Simulation summary

Mg3MoO6 [R-3] by r2SCAN meta-GGA => hole mass (in the ab plane) 7.5 m_e, hole mass (along c) 5.5 m_e
SnSbS2Br [P21/m] by r2SCAN+rVV10 => hole mass (at 6° from a) 0.87 m_e, hole mass (along b) 2.8 m_e, hole mass (at 6° from the normal to the ab plane) 3.2 m_e
Y5AgS8 [I-4] by r2SCAN meta-GGA => hole mass (in the ab plane) 0.95 m_e, hole mass (along c) 12 m_e
CaLa2FeO6 [C2/m] by r2SCAN+U => hole mass (at 5° from the normal to the bc plane) 0.96 m_e, hole mass (at 5° from c) 9.7 m_e, hole mass (along b) 10 m_e
Nb2Ir2GaSb [I-42d] by r2SCAN meta-GGA => hole mass (in the ab plane) 0.38 m_e, hole mass (along c) 1.1 m_e
In2PaNbO8 [Cmmm] by r2SCAN meta-GGA => hole mass (along a) 0.47 m_e, hole mass (along c) 2.4 m_e, hole mass (along b) 8.1 m_e
SrCaBiI [R-3m] by r2SCAN+rVV10 => hole mass (in the ab plane) 2.6 m_e, hole mass (along c) 22 m_e
KMnAs [P4/nmm] by r2SCAN+rVV10 => hole mass (in the ab plane) 0.49 m_e
Co(SO4)2 [C2/m] by r2SCAN+U+rVV10 => hole mass (at 13° from c) 6.2 m_e, hole mass (at 13° from the normal to the bc plane) 21 m_e, hole mass (along b) 28 m_e
perovskite sodium trifluoromanganate by r2SCAN+U => hole mass (along a) 7.1 m_e, hole mass (along c) 13 m_e
CsCuPuS3 [Cmcm] by r2SCAN+rVV10 => hole mass (along c) 0.97 m_e, hole mass (along a) 5.5 m_e, hole mass (along b) 22 m_e
CsKC2 [Pnma] by r2SCAN meta-GGA => hole mass (along b) 1.7 m_e, hole mass (along a) 3.8 m_e, hole mass (along c) 22 m_e
magnesium rubidium phosphate [Pna21] by r2SCAN meta-GGA => hole mass (along a) 3.9 m_e, hole mass (along b) 12 m_e, hole mass (along c) 23 m_e
C2H10Br2N4OS2 [P2/c] by r2SCAN+rVV10 => hole mass (at 4° from [10−1]) 3.0 m_e, hole mass (along b) 6.8 m_e, hole mass (at 24° from [101]) 8.7 m_e
Cs3In2F9 [P-3m1] by r2SCAN meta-GGA => hole mass (in the ab plane) 9.4 m_e, hole mass (along c) 20 m_e
C6H16I2N2Pd [C2/c] by r2SCAN+rVV10 => hole mass (at 7° from [101]) 2.0 m_e, hole mass (along b) 5.8 m_e, hole mass (at 9° from [10−1]) 22 m_e